DFT results

MACE-MPA-0 (machine-learned potential) run on Pd3InSnBi (space group R3, #146) finished: atomic volume = 21 Å^3/atom
PBEsol run on ScZrCoZn (space group P4mm), +3% shear strain between [001] and [100] (remark: without LO-TO splitting) finished: highest Γ-point phonon frequency = 238 cm-1
PET-OMat-S (machine-learned potential) run on Li2Sr2PBi (space group P-6m2) finished: bulk modulus K = 35 GPa
r²SCAN+rVV10 run on KNaLiAsS4 (space group I-4, #82) finished: atomic volume = 23 Å^3/atom
rVV10 run on Ca3In3S3I2Cl (space group Cm, #8) finished: atomic volume = 31 Å^3/atom
PET-MAD-S 1.6 (machine-learned potential) run on In4As3Sb (space group Pmm2, #25) (remark: without LO-TO splitting) finished: highest Γ-point phonon frequency = 215 cm-1
rVV10 run on SnGe5P6 (space group Cm, #8), at 1.5 GPa finished: atomic volume = 23 Å^3/atom
PET-OMat-S (machine-learned potential) run on Li2CrInO4 (space group C2/m, #12) finished: atomic volume = 10 Å^3/atom
HSE12 run on In3Al4P4Sb3 (space group R3m) (remark: doubtful) finished: calculated smallest valence-to-conduction band gap at the same k-point = 0.347 eV
r²SCAN+SOC run on BaSrSn2Te4 (space group P2/m, #10) finished: ΔE_f = -1.1 eV per atom
CHGNet 0.3.0 (machine-learned potential) run on Ca2Co3Au (space group R-3m), +1% biaxial strain in the (10-10) plane finished: atomic volume = 17 Å^3/atom
RPA@r²SCAN run on VWAl (space group I4mm) finished: ΔE_f = -0.1 eV per atom